Task: estimate the r²SCAN result for an O vacancy with added 2 H near the interface of amorphous Al2O3 on bixbyite In2O3(001) (2.4 Å into the bixbyite In2O3 from interface 1) (remark: one site in one model; a metastable level in HSE06; the passivant doesn't stay bonded at the defect; its depth differs with its charge; the same calculation in HSE06 missed its lab check).
Answer: transition level above valence band of bixbyite In2O3 (+3/+2) 0.75 eV